Simulation summary

Nb₄MoSi (space group #65) was studied in r2SCAN meta-GGA, where its mean bond length at the Mo site for 14-fold coordination equals 2.939 Å.